Simulation summary

interphase-boundary diffusion of B along coincidence-matched Mo(110)/Ti-terminated TiN(111), surface cell ratio 14:13, misorientation 0.8°, ε1 = 0.2% and ε2 = -2.7% in TiN by RPBE (remark: the same calculation in r2SCAN missed its lab check; an idealized interface) => relative energy of substitutional B, referenced to the most stable B state there 1.38 eV, energy of the B interstitial relative to the lowest-energy B configuration there 0.00 eV
dimer-reconstructed Si0.5Ge0.5(100) bearing OH on Si and H on Ge in all dimers, in an alternating left-right pattern along the row, surface Si atom (bonded to O and 2 Ge, and to O of the adsorbate; 1.2 Å below the adsorbate-free surface's top heavy atom) beside adsorbed atomic O, surface coverage 0.82 nm⁻² by r2SCAN ΔSCF on r2SCAN+rVV10 geometries (remark: one random arrangement of the alloy; a bond of the surface opens) => Si 2p3/2 binding energy (referenced to the vacuum level of the adsorbate-free surface, calibrated to one measured line) 105.29 eV, ΔE_B(Si 2p3/2) relative to the substrate line 1.65 eV, initial-state term of ΔE_B(Si 2p3/2) relative to the substrate line 0.87 eV, Si 2p3/2 XPS shift due to final-state effects, measured from the substrate's own peak 0.78 eV
free-standing (001) slab of monoclinic (P21/c) HfO2 with 6 cation layers, 2×1 cell, bare, 1 Ta on Hf sites and 1 N on O sites per 53 Å² cell, dopants in the outermost cation layer by r2SCAN on r2SCAN+rVV10 geometries (remark: not checked against measurements) => energy of solution with monoclinic TaON as reactant and monoclinic HfO2 as product -0.120 eV per Ta, E_vac offset change vs. undoped film (dopant-side face − far face) -0.41 eV
interstitial O near the interfaces of Hf0.5Zr0.5O2 over SiO2 on Si(001), 1.5 Å into the amorphous SiO2 from interface 3, the second interface of SiO2 with Hf0.5Zr0.5O2, bonded to 1 O + 1 Si at charge 0, bonded to 2 Si at charge -2 by HSE06 (remark: one site in one model) => net magnetic moment (spin only) in charge state -2 0.00 μB, O–Si bond length, the shortest bond of the O atom, in charge state -2 1.606 angstrom, IAO atomic charge of O for the defect in charge state -2 -0.91 e